r²SCAN gives zinc-blende BAs a total magnetic moment per atom of 0.00 Bohr magnetons per atom.

r²SCAN predicts that Nb2VAl (P42/mmc) has a D_calc of 6.61 g/cm³, an energy relative to the most stable decomposition products of 85 meV/atom, a cohesion energy of 5.46 eV per atom and an electronic DOS g(EF) of 1.08 per eV per atom.

r²SCAN predicts that NiFe2VO6 (P21) has a maximum magnetic moment on an individual atom of 3.70 Bohr magnetons, a μ0M of 0.00 T and a FM stabilisation energy against the most favourable competing order of -170 meV per magnetic atom.

r2SCAN+U+rVV10 predicts that CaMn2O4 (Ama2) has a maximum magnetic moment on an individual atom of 3.30 Bohr magnetons, a μ0M of 0.00 T and a FM stabilisation energy against the most favourable competing order of -16 meV per magnetic atom. As measured, CaMn2O4 (orthorhombic, Pbcm) has an ordered moment of 3.6 μB (for Mn, 4.2 K).

r2SCAN0 predicts that KTl2YCl6 (Fm-3m) has a computed Eg^dir of 6.07 eV, a D_calc of 3.70 g/cm³ and an energy relative to the most stable decomposition products of 75 meV/atom.

r²SCAN predicts that CsRb2(BF4)F2 (P-4m2) has a total magnetic moment per atom of 0.00 Bohr magnetons per atom.

r²SCAN gives Ba3Mg2(CO3)4(C2O4) (P-1) a D_calc of 3.89 g/cm³, an energy relative to the most stable decomposition products of 38 meV/atom and a cohesion energy of 5.95 eV per atom.

HSE06 gives LiLaTeF2 (R3m) a formation enthalpy of -2.95 eV per atom.